[r2SCAN+rVV10] hydroxylated (101) face of α-cristobalite SiO2 with 4.9 OH nm⁻² present as single silanols, gain peak (mostly the antisymmetric deformation of CH3 bonded to N) in the infrared difference spectrum (after less before, reacting groups only, field normal to the surface, 20 cm-1 line width) of the step O-SiMe3* + SiH(NMe2)3 → O-SiH(NMe2)2* + SiMe3(NMe2) (earlier: SiMe3(NMe2) binds at O-H and loses NMe2 as HNMe2), computational cell 1.6 nm² in area (remark: such values missed their lab check in r2SCAN+rVV10; the product may have lower forms): vibrational frequency in the harmonic approximation = 1506 cm⁻¹
[DD-PBE0 on HSE06 geometries] baddeleyite-type HfO2, nearest-neighbor In_Hf–Cu_i pair, charge +1, spin 1/2, about C1 symmetry, nucleus: Cu with 4 O at 1.90 to 1.93 Å, 1 In at 2.51 Å and 1 Hf at 2.58 Å, part of the defect and with the most spin (remark: transition-metal guests' couplings missed their lab check; much of the isotropic part may be the PAW potential's error; the orbital term is left out, and may be large): copper-63 isotropic hyperfine parameter = -355 MHz
[PBEsol + harmonic transition-state theory on rescaled r2SCAN geometries and vibrations] CoSi2 [Fm-3m], Ar interstitial migration, stable configuration: substitutional Ar on the Co sublattice plus the ejected Co atom (remark: not checked against measurements; the small cell strains the saddle, raising its energy; one saddle of the network is mostly a move of host atoms, with an assumed prefactor; an unconverged hop may be higher; a lower path may have been missed): log₁₀[D(100 °C)/(m² s⁻¹)] = -45.6, log₁₀[D(400 °C)/(m² s⁻¹)] = -28.2, log₁₀[D(800 °C)/(m² s⁻¹)] = -20.1, Arrhenius activation energy Ea of diffusion at 400 °C = 2.90 eV, base-10 logarithm of the Arrhenius prefactor for diffusion in m²/s at 400 °C = -6.6
[detailed balance with unit sticking on r2SCAN+rVV10//rev-vdW-DF2] Al(CH3)ClI on the Al-terminated (110) surface of D0₂₃ ZrAl3 (remark: the same calculation in rev-vdW-DF2 missed its lab check on binding energies; some starts fell apart, so it may be short-lived): common logarithm of the desorption rate coefficient k_des in s⁻¹ at 200 °C = -4.3, common logarithm of the desorption rate coefficient k_des in s⁻¹ at 300 °C = -0.6, common logarithm of the desorption rate coefficient k_des in s⁻¹ at 400 °C = 2.0
[r2SCAN meta-GGA] diamond cubic Si [Fd-3m], nearest-neighbor Zn_Si–Cr_i pair, N↑ − N↓ equivalent to 3 μB at q = +1 and 4 μB at q = 0 (remark: such values missed their lab check): lattice relaxation energy in charge state +1, starting from the relaxed structure of charge state 0 = 0.07 eV, Huang–Rhys factor on the q = +1 potential energy surface, starting from the q = 0 structure = 3.2, effective phonon frequency ħΩ for charge state +1 in the +1/0 configuration coordinate diagram = 21 meV, lattice relaxation energy in charge state 0, starting from the relaxed structure of charge state +1 = 0.07 eV, Huang–Rhys factor on the q = 0 potential energy surface, starting from the q = +1 structure = 3.1, effective phonon frequency ħΩ for charge state 0 in the +1/0 configuration coordinate diagram = 22 meV
[rev-vdW-DF2] NH3 on Rh(111) with 3.0 preadsorbed PF3 per nm², slab area 1.01 × 10⁻¹⁴ cm² per cell: nearest-neighbour N_ads–Rh_surf distance = 2.14 Å, longest N–H bond in the adsorbed species = 1.03 Å
[HSE06 ΔSCF on r2SCAN geometries] 4H-SiC, nearest-neighbor Ti_Si–N_i pair, 4H polytype, charge -1, on the Si site with 4 C at 1.88 to 1.89 Å and the C site with 4 Si at 1.88 to 1.90 Å, atom: Ti with 1 N at 1.83 Å and 4 C at 2.03 to 2.10 Å, part of the defect (remark: such values missed their lab check, which had only other elements): Ti 2p core-level shift with respect to Ti_Si in the 0 charge state = -1.40 eV
[PBE0-D3(BJ)//ωB97X-D3(BJ)] gaseous Sc(NH2)(OiPr)2, name: amidodiisopropoxoscandium (remark: not checked against measurements): first vertical ionization energy = 8.58 eV, AIE = 8.02 eV, adiabatic electron affinity (EA_a) = 0.30 eV, VDE (anion) = 0.50 eV
[DFT (PBEsol)] layered hexagonal GaN alloyed with Mg and Zr (16.7% and 16.7% of the cation sublattice, respectively), flat layers imposed, on a wurtzite-phase (0001) template at +2% epitaxial strain, single quasirandom Ga32Mg8Zr8N48 supercell (remark: not checked against measurements): relative energy with respect to the wurtzite film = 222.7 meV per formula unit
[LAK on r2SCAN geometries] amorphous In-Ga-Zn-O (In:Ga:Zn = 1:1:4), O atom (bonded to 3 In at 2.08 to 2.11 Å), undefected host, quenched structure no. 5 (remark: such values missed their lab check; a learned potential made the glass): ¹⁷O quadrupolar coupling constant C_Q = 3.61 MHz
[HSE06 hybrid DFT] monoclinic ZrO2, point defect Ru_Zr, charge 0, spin 1, about C1 symmetry, nucleus: O with 1 Ru at 1.98 Å and 2 Zr at 2.07 to 2.09 Å, 1.98 Å from the atom with the most spin: ¹⁷O isotropic hyperfine coupling constant = -0.58 MHz, anisotropic ¹⁷O hyperfine coupling constant b (A∥ = a + 2b) = -3.04 MHz, ¹⁷O quadrupole coupling constant = -4.73 MHz, EFG asymmetry parameter η = 0.65, spin density integrated over the atom's Voronoi cell = 0.009 electrons, p-orbital spin population in the atom's PAW sphere = 0.001 electrons
[r2SCAN+rVV10] bare Co(0001) slab, surface Co atom (bonded to H and 9 Co, and to N of the adsorbate; 0.2 Å above the adsorbate-free surface's top heavy atom) beside the adsorbed product of the step NH3 → NH2* + H* (NH3 dissociates at a bond to H), coverage 1.19 × 10¹⁴ cm⁻² (remark: the product may have lower forms): cobalt–hydrogen bond length = 1.79 Å, min. Co-Co bond distance = 2.46 Å, longest Co–Co bond length = 2.55 Å, cobalt–nitrogen bond distance to the adsorbate = 2.00 Å
[PBE0-D3(BJ)//ωB97X-D3(BJ)] prereaction complex for the ligand exchange NbH2Cl3(g) + AlH3(g) → NbH3Cl2(g) + AlH2Cl(g), 2S+1 = 1 (remark: not checked against measurements): ΔH_298 with respect to the isolated reactants = -143.1 kJ/mol
[HSE06 hybrid DFT] corundum (Al2O3), nearest-neighbor Hf_Al–V_O pair, charge 0, spin 1/2, about C1 symmetry, nucleus: Al with 5 O at 1.88 to 2.02 Å, 2.91 Å from the atom with the most spin (remark: the isotropic part lacks core polarization): ²⁷Al principal hyperfine constant Aii (smallest in magnitude) = 164 MHz, aluminum-27 A-tensor principal value ranked second by magnitude = 166 MHz, largest-magnitude principal value of the ²⁷Al hyperfine tensor = 195 MHz
[r2SCAN meta-GGA] ordered Hf0.5Zr0.5O2 [Pc], point defect La_Zr, N↑ − N↓ equivalent to 1 μB at q = 0 and 0 μB at q = -1 (remark: the same atoms are lower as another defect; such values missed their lab check): effective phonon frequency ħΩ for charge state 0 in the 0/-1 configuration coordinate diagram = 26 meV, lattice relaxation energy in charge state -1, starting from the relaxed structure of charge state 0 = 1.18 eV, Huang–Rhys factor on the q = -1 potential energy surface, starting from the q = 0 structure = 30, effective phonon frequency ħΩ for charge state -1 in the 0/-1 configuration coordinate diagram = 34 meV, luminescence band width at 0 K for capture of an electron by the defect with charge 0 = 0.60 eV
[HSE06 hybrid DFT] rock-salt MgO, nearest-neighbor B_Mg–B_Mg pair, charge +1, spin 1/2, about C2 symmetry, nucleus: O with 1 B at 1.49 Å and 5 Mg at 2.10 to 2.38 Å, 1.49 Å from the atom with the most spin, mean of 2 alike (remark: this charge is never the stable one): ¹⁷O isotropic hyperfine coupling constant = -22.5 MHz, anisotropic ¹⁷O hyperfine coupling constant b (A∥ = a + 2b) = -9.66 MHz, ¹⁷O quadrupole coupling constant = -4.45 MHz, EFG asymmetry parameter η = 0.28, spin density integrated over the atom's Voronoi cell = 0.054 electrons, PAW-sphere s spin population of the atom = 0.003 electrons
[r2SCAN ΔSCF on r2SCAN+rVV10 geometries] bare Ir(111) slab, C atom (in a molecule with no bond to the surface; bonded to 3 H and Si; one of 6 alike) of intact adsorbed SiMe3(NHSiMe3), coverage 0.98 × 10¹⁴ cm⁻² (remark: not checked against measurements; at best metastable, as a reacted form is lower; the hole is probably overscreened in this small cell): core-level C 1s binding-energy shift (relative to C bonded to 3 H and Si in gaseous SiMe3(NHSiMe3), after adding the adsorbate-free surface's work function) = -0.25 eV, final-state (screening) part of the C 1s shift (relative to C bonded to 3 H and Si in gaseous SiMe3(NHSiMe3), after adding the adsorbate-free surface's work function) = -1.02 eV
[HISS + one-dimensional multiphonon theory with HSE06 coupling] 2H-AlN, nearest-neighbor Ca_Al–V_Al pair, N↑ − N↓ equivalent to 1 μB at q = +1 and 0 μB at q = 0 (remark: the same atoms are lower as another defect; from an extrapolated curve; such values missed their lab check badly, and real capture can be far faster): direct nonradiative multiphonon hole capture cross section at T = 300 K, initial charge state 0 = 5.7e-20 cm²
[RPBE] 4-atom Re cluster on the bare RuAl(110) surface, most stable configuration found, no reaction with the surface (remark: the same calculation in r2SCAN+rVV10 missed its lab check): per-atom dissociation energy of the supported cluster into isolated adatoms = 0.78 eV, energy required to detach a single atom from the cluster onto the bare surface as an isolated adatom = 1.70 eV, ΔE per atom relative to bulk metal = 1.40 eV, per-atom atomization energy of the supported cluster, to free atoms and the bare surface = 5.65 eV, dissociation energy into adsorbed 2-atom and 2-atom clusters = 1.36 eV
[transition-state theory on ωB97M-V//r2SCAN+rVV10] pristine GaAs(110) surface, reaction H2S → SH* + H* (dissociative adsorption), slab model with a 1.35 nm² lateral cell (remark: r2SCAN+rVV10 missed its lab check on barriers): log k (base 10, s⁻¹) referenced to the adsorbed state, T = 300 °C = 3.1, log k (base 10, s⁻¹) referenced to the adsorbed state, T = 400 °C = 4.6
[HISS] interstitial hydrogen in low-density amorphous InGaZnO4 (5.53 g/cm³), independent structural model 4 with 168 atoms (remark: a learned potential made the glass; not checked against measurements): defect level +1/-1 below EC (positive = below the CBM), with each charge state at its minimum-energy site = -0.09 eV
[ωB97X-D3(BJ)] ligand redistribution SiH2ClCH3(g) + BH3(g) → SiH3Cl(g) + BH2CH3(g): newly formed Si–H bond distance in product 1 = 1.48 Å, MBO of the newly formed Si–H bond in product 1 = 0.95, q_Si (Hirshfeld, product 1) = 0.34 e, B-C bond length in the second product (bond formed by the reaction) = 1.56 Å, MBO(B–C) for the new bond in the second product = 1.16, Hirshfeld charge on B in the second product = 0.18 e
[r2SCAN meta-GGA] a-InGaO (In:Ga = 2:1), O atom (neighbours Ga at 1.84 Å (which has 4 O), In at 2.12 Å (6 O), In at 2.15 Å (5 O); 3.04 Å from the defect) at interstitial H (charge -1; as H on metal; nearest metals In at 1.7 Å, In at 2.7 Å, In at 2.9 Å, In at 3.3 Å and In at 3.4 Å) (remark: such values missed their lab check; a learned potential made the glass; usually not the lowest form at this charge; includes a lasting rearrangement of the glass): ¹⁷O quadrupolar coupling constant C_Q = 4.89 MHz, EFG asymmetry parameter η = 0.46
[PBEsol ΔSCF on r2SCAN+rVV10 geometries] beta-Si3N4 (10-10) (clean surface), surface N atom (bonded to 3 Si; 2.0 Å below the adsorbate-free surface's top heavy atom) beside reacted acetic acid (split into C2H3O2 (on Si) and H (on N)), coverage 0.76 × 10¹⁴ cm⁻² (remark: its lab check passed, but had no case like this; other products may be lower): binding energy Eb of the nitrogen 1s level with respect to the vacuum level of the surface without adsorbates (calibrated to one measured line) = 403.27 eV, N 1s binding energy shift relative to the substrate peak = -0.39 eV
[ωB97X-D3(BJ)] gas-phase HfF4 + GeH4 ligand-exchange product complex before dissociation into HfHF3 and GeH3F, 2S+1 = 1: S − S(separated reactants) at 298 K and 1 bar = -112.4 J/(mol K), Hirshfeld fragment charge (first reactant) = -0.18 e
[LAK on r2SCAN geometries] a-InZnO (In:Zn = 1:3), In atom (with a share of the trapped electrons; neighbours O at 2.19, 2.24, 2.24 and 2.34 Å; nearest metal Zn at 2.78 Å; 2.46 Å from the defect) at interstitial H (charge -1; as a hydroxyl; nearest metals In at 2.5 Å, Zn at 2.5 Å, Zn at 2.6 Å, Zn at 2.6 Å and Zn at 2.7 Å) (remark: such values missed their lab check, which had only other elements; a learned potential made the glass; it may ionize in a larger cell; metals trap two of the electrons, and in HSE06 such forms are almost never as stable as charge +1; includes a lasting rearrangement of the glass): C_Q(¹¹⁵In) = -184 MHz, EFG asymmetry parameter η = 0.73
[DD-PBE0] interstitial fluorine in amorphous indium gallium oxide (In:Ga = 1:1), averaged across sites (remark: a learned potential made the glass; not checked against measurements; a lower hop is often missed; one hop doesn't show how mobile it is): lowest single-hop migration barrier of F, charge -1 = 1.01 eV
[harmonic transition-state theory on RPBE//rev-vdW-DF2] the reaction N2H4* → 2 NH2* on Ru(0001) precovered with 5.9 O per nm², 1.02 nm² cell: log10 of the forward rate constant in s⁻¹ at 200 °C = 9.4, log10 of the forward rate constant in s⁻¹ at 300 °C = 10.1, log10 of the forward rate constant in s⁻¹ at 400 °C = 10.5, log10 of the site-normalized backward rate constant in s⁻¹ at unit coverages, 300 °C = 0.7
[DD-PBE0 on HSE06 geometries] α-GaN, nearest-neighbor Li_Ga–O_N pair, charge 0, spin 1/2, about Cs symmetry, nucleus: O with 3 Ga at 1.95 to 1.97 Å and 1 Li at 2.01 Å, part of the defect, 3.49 Å from the atom with the most spin: ¹⁷O isotropic hyperfine coupling constant = 0.18 MHz, anisotropic ¹⁷O hyperfine coupling constant b (A∥ = a + 2b) = -0.69 MHz, ¹⁷O quadrupole coupling constant = 4.21 MHz, spin density integrated over the atom's Voronoi cell = 0.003 electrons
[BEEF-vdW on rev-vdW-DF2 geometries] bare monoclinic WO3(001), ordered monolayer of the phosphonic acid C11H23O3P (R-PO(OH)2 → RPO3H* + H*, R = undec-10-enyl, H* on a surface anion) (remark: not checked against measurements; a small difference, which magnifies errors; at one density or more, protons moved, so the layer isn't quite the equation's product): grafting energy per additional molecule between grafting densities of 1.84 and 3.69 nm⁻² (negative = favourable) = -1.9 eV
[DFT (PBEsol)] Ba-doped, O-deficient tetragonal Hf0.5Zr0.5O2 (P42/nmc) with Ba on 6.25% of cation sites and compensating vacancies on 3.12% of O sites, in-plane cell vectors of the polar phase's (111) plane scaled by 0% biaxial strain, own orientation of lowest energy, one special quasi-random Hf15Zr15Ba2O62 cell (remark: the same calculation in r2SCAN+rVV10 missed its lab check; the tetragonal cell is distorted, and is tetragonal only on average): direction-averaged clamped-strain static permittivity = 30.4, out-of-plane static permittivity at fixed strain, fourfold axis about 55° from the film normal = 29.9, smallest principal static relative permittivity, strain-clamped = 25.6, median principal value of the static relative permittivity tensor, constant strain = 30.5, largest principal low-frequency dielectric constant, clamped (fixed strain) = 35.2